Computed values

crystal & symmetry & system & method & remark & result \\
\hline
MFM capacitor at V = 0 (film: Pca21 Hf0.5Zr0.5O2 (001), both electrodes: Mo (110)) & - & 8 cation planes thick, ordered alloy, bcc Mo strained to fit the film, abrupt single-domain model, polarization counted from cubic fluorite, with Sr in place of all the outermost cations and 1 O removed for each outermost cation at its top interface, polarized away from the top interface & RPBE on r2SCAN+rVV10 geometries & not checked against measurements & out-of-plane electric field E_z inside the film (negative if antiparallel to P) -4.0 MV/cm \\
In dangling bond (backed by two P and one O) with Si in place of the In near the interface of Al2O3 on In-terminated InP(001) & - & 0.4 Å into the InP from interface 1, its upper cation-terminated (001) face against Al2O3 & HSE06 & one site in one model; the defect moves or rebonds away from this site & net spin moment of the cell at charge -2 0.00 μ_B; nearest-neighbour distance of the Si atom (Si–P), q = -2 2.416 Å; IAO partial charge on Si (charge state -2) 0.04 e \\
gas-phase abstraction Si(CH3)3(N(CH3)2) + CF3 → Si(CH3)3(N(CH2)(CH3)) + CHF3 & - & - & CCSD(T)//ωB97X-D3(BJ) & - & enthalpy change of the reaction at 298 K -67.0 kJ/mol \\
TiRu & Pm-3m & vacancy-assisted Mg migration, on the Ru sublattice, in a pair with one Ru vacancy & PBEsol on r2SCAN geometries & the same calculation in r2SCAN missed its lab check; an upper bound & diffusion activation energy at constant vacancy concentration 4.09 eV \\
the fourth intermediate in the aqueous cleavage of the Si-N bond of Si(NH2)(OH)2-NH2 (a cluster model of silicon nitride) by OH⁻ & - & 3 further explicit waters, etchant at 1 mol/L, associative path; at this point: adduct & ωB97M-V/SMD//B3LYP-D4 & - & Si-N WBO (bond to leaving group) 0.29 \\
H-covered Si(110) with one adatom bound to each topmost Si & - & etch step (*Si)(*SiH)SiBr2 + Br2(g) → (*Si)SiBr3 + *SiHBr (Br2 breaking the Si-Si chain bond; once the site has reacted with 1 HBr), cell area 1.25 nm² & r2SCAN+rVV10 & a ligand bridges two atoms, which the equation doesn't show; its k-points omit Γ, so the gap may be too wide & calculated thin-slab E_gap incl. surface states after reaction and desorption of any volatile product 1.35 eV \\
H3O⁺-assisted cleavage of the Ge–Si bond by HF in water for the Ge(SiH3)2(OH)-SiH3 cluster model of SiGe & - & 3 further explicit waters, etchant at 1 mol/L, its parts already together, an alternative to the lowest path found, dissociative path & PBE0-D3(BJ)/SMD//B3LYP-D4 & this method missed its lab check; rough, as a constrained structure stands in for a saddle; ωB97M-V's barriers for Ge and SiGe are far above those from measured etch rates & ΔG‡(25 °C, largest rise from reactants or any earlier minimum) 173.7 kJ/mol \\
w-AlN & - & Mo substituting for Al, charge +1, spin 1, about C3v symmetry, nucleus: Al with 4 N at 1.87 to 1.91 Å, 3.18 Å from the atom with the most spin, mean of 6 alike & DD-PBE0 on HSE06 geometries & the isotropic part lacks core polarization & isotropic ²⁷Al HFCC 9.90 MHz; axial part b of the aluminum-27 hyperfine interaction (A∥ = A_iso + 2b) 1.02 MHz \\
reaction Co(tmeda)Cl2* → Co(tmeda)Cl* + Cl* on Co/Si-terminated CoSi(100) precovered with 2.6 N(CH3)2 per nm² & - & 1.56 nm² cell, tmeda: tetramethylethylenediamine & optB88-vdW//rev-vdW-DF2 & the same calculation in rev-vdW-DF2 missed its lab check on clean surfaces' barriers; any barrier to entering the layer is left out; no saddle was found on the path & maximum energy along the proposed reaction path, relative to the gas-phase reactant -2.14 eV \\
bare β-Ga2O3(010) & - & C atom (bonded to 3 H and N; one of 8 alike) of intact adsorbed Hf(NMe2)4, coverage 0.73 per nm² & r2SCAN ΔSCF on r2SCAN+rVV10 geometries & its lab check passed, but had no case like this; the surface is metastable, as it has a lower form; partly dissociated, with a bond stretched by over 18%; a bond of the surface opens & BE(C 1s) relative to E_vac of the surface prior to adsorption (single-line experimental calibration) 291.41 eV \\
adsorbed Ni monomer on ML 1T-ZrS2 & - & - & r2SCAN+rVV10 & this method missed its lab check on metal adatoms & atomic adsorption energy with respect to the isolated atom (negative means binding) -4.505 eV \\
(101)-oriented alpha-cristobalite SiO2 with 4.9 Q3 Si-OH surface sites per nm² & - & band of the twist of CH2 bonded to two C (the higher in wavenumber of 2 such; one mode per cell) at the reacting site after the step O-H* + SiMe3(NC4H8) → O-SiMe2(NC4H8)* + CH4, 1.6 nm² surface cell & r2SCAN+rVV10 & such values missed their lab check in r2SCAN+rVV10; the product may have lower forms & ω_harm 1264 cm-1 \\